H interstitial in amorphous In-Hf-Zn-O (In:Hf:Zn = 3:1:2), averaged over sites
functional: r2SCAN + transition-state theory
remark: a learned potential made the glass; not checked against measurements; in r2SCAN it would probably ionise first at some sites
log10 rate constant (s⁻¹) at 100 °C for M–H → M′–H transfer over the lowest barrier, q = -1: 0.5
log10 rate constant (s⁻¹) at 250 °C for M–H → M′–H transfer over the lowest barrier, q = -1: 4.1
log10 rate constant (s⁻¹) at 400 °C for M–H → M′–H transfer over the lowest barrier, q = -1: 6.0

hydrogen–vacancy complex (one H in V_O) in low-density amorphous InGaZnO$_4$ with ρ = 4.75 g/cm³, averaged over sites
functional: DD-PBE0 + transition-state theory with r2SCAN prefactors
remark: a learned potential made the glass; not checked against measurements
log10 rate constant (s⁻¹) at 250 °C for M–H → M′–H transfer over the lowest barrier, q = +1: -1.6
log10 rate constant (s⁻¹) at 400 °C for M–H → M′–H transfer over the lowest barrier, q = +1: 1.9

an O vacancy in amorphous In-Ga-Zn oxide (In:Ga:Zn = 2:1:1), mean over sites
functional: DD-PBE0 + transition-state theory with r2SCAN prefactors
remark: a learned potential made the glass; not checked against measurements; leaves out hops that are too fast for the theory, which lowers the mean
log10 of the vacancy hop rate (s⁻¹), lowest-barrier hop, charge state +2, 250 °C: 6.7
log10 of the vacancy hop rate (s⁻¹), lowest-barrier hop, charge state +2, 400 °C: 8.1

interstitial N$_2$ molecule in a-InZnO with In:Zn = 1:2, averaged over sites bordering voids
functional: HSE06 (relaxed in HSE06) + transition-state theory with r2SCAN prefactors
remark: a learned potential made the glass; not checked against measurements; a lower hop is often missed; one hop doesn't show how mobile it is
decimal logarithm of the lowest-barrier N$_2$ hopping rate per second at 100 °C, charge 0: -9.6
decimal logarithm of the lowest-barrier N$_2$ hopping rate per second at 250 °C, charge 0: -3.1
decimal logarithm of the lowest-barrier N$_2$ hopping rate per second at 400 °C, charge 0: 0.5

H interstitial in amorphous In-Sn-Zn-O (In:Sn:Zn = 1:1:1), averaged over sites
functional: DD-PBE0 + transition-state theory with r2SCAN prefactors
remark: a learned potential made the glass; not checked against measurements; in r2SCAN it would probably ionise first at some sites; a larger cell would probably lower r2SCAN's barrier at some sites
log10 rate constant (s⁻¹) at 100 °C for M–H → M′–H transfer over the lowest barrier, q = -1: 0.4
log10 rate constant (s⁻¹) at 250 °C for M–H → M′–H transfer over the lowest barrier, q = -1: 4.1
log10 rate constant (s⁻¹) at 400 °C for M–H → M′–H transfer over the lowest barrier, q = -1: 6.2

interstitial H in amorphous Ga-Sn-Zn oxide (Ga:Sn:Zn = 1:2:4), mean over sites
functional: HSE06 + transition-state theory with r2SCAN prefactors
remark: a learned potential made the glass; not checked against measurements
log10 rate constant (s⁻¹) at 100 °C for M–H → M′–H transfer over the lowest barrier, q = -1: 2.6
log10 rate constant (s⁻¹) at 250 °C for M–H → M′–H transfer over the lowest barrier, q = -1: 5.8
log10 rate constant (s⁻¹) at 400 °C for M–H → M′–H transfer over the lowest barrier, q = -1: 7.5

F interstitial in amorphous In-Ga-Zn-O (In:Ga:Zn = 3:1:2), averaged over sites
functional: HISS + transition-state theory with r2SCAN prefactors
remark: a learned potential made the glass; not checked against measurements; a lower hop is often missed; one hop doesn't show how mobile it is
log10 k$_{hop}$ for F relocating by its lowest-barrier hop, k in s⁻¹, q = -1, 100 °C: -1.5
log10 k$_{hop}$ for F relocating by its lowest-barrier hop, k in s⁻¹, q = -1, 250 °C: 2.6
log10 k$_{hop}$ for F relocating by its lowest-barrier hop, k in s⁻¹, q = -1, 400 °C: 4.9